| Crystal | Symmetry | System | Functional | Remark | Result |
|---|---|---|---|---|---|
| LiAg3O2 | Pn-3m, No. 224 | - | MS-PBEl | - | DOS within ~0.4 eV of EF 0.517 states/eV per atom |
| VWCN | P3m1 | - | r2SCAN+SOC | - | ΔEf -0.66 eV per atom |
| Ti2Ni3Pd3 | C222, No. 21 | - | EAM (force field) | - | GH 25.13 GPa; Young's modulus E in the Hill approximation 70.91 GPa; frequency of the highest optical mode at Γ in the computed cell 293.0 cm-1; energy of mixing ΔE_mix (reference states: TiPd3 and TiNi3, both in space group I4/mmm) 39.52 meV/atom; ν (Hill average) 0.411; aggregate compressional wave velocity VP 4.403 km s⁻¹ |
| RhCu2Ga | P4/mmm, No. 123 | +1% uniaxial strain along [110] | DFT-HSE06 | without LO-TO splitting | top zone-centre optical mode 237 cm-1 |
| Rb2KTlI4 | P2/m, No. 10 | - | DFT (LDA) | - | elastic Debye temperature θD 117.6 K |
| Zn5AgSi | P4/mmm, No. 123 | - | DFT (LDA) | - | DOS within ~0.2 eV of EF 0.239 states/eV per atom |
| SnGeSi4 | I-4m2, No. 119 | -2.25% biaxial strain in the (001) plane | PBEsol on HSE06 bands + SOC | doubtful | spherically averaged electron mobility μn (300 K) 1267 cm2/V·s; electron mobility μn (avg. in strained plane, T = 300 K) 1060 cm2/V·s; μn (300 K, normal to strain plane) 1680 cm2/V·s; directionally averaged hole mobility at 300 K 6916 cm2/V·s; μp (∥ strained plane, avg., 300 K) 7048 cm2/V·s; hole mobility perpendicular to the strained plane at 300 K 6653 cm2/V·s |
| AgAuAl2O4 | P-6m2 | +3% uniaxial strain along [0001] | PET-OMat-S (machine-learned potential) | - | ΔE vs. the undeformed cell 12.66 meV/atom; uniaxial stress (tension positive) 11.41 GPa |